{"formula": "thallium chromium vanadium sulfide TlCr3V2S8", "sg": "Cm", "xc": "DFT-r2SCAN", "current spin polarization P (maximized over direction) [%]": 0.0, "maximum altermagnetic spin splitting [eV]": 0.00, "average AM spin splitting [eV]": 0.000}
{"formula": "radium copper thorium selenide RaCu2ThSe4", "sg": "C2/m", "xc": "r²SCAN+rVV10", "calculated energy band gap [eV]": 1.07}